First-principles data

r²SCAN0 gives BNbO4 (I41/amd) (sheared by +4.5% between the [110] and [001] axes) a theoretical smallest direct gap of 5.171 eV. DFT (PBE) gives ordered Hf0.25Ti0.25Zr0.5O2 (I-42m) a theoretical smallest direct gap of 3.520 eV.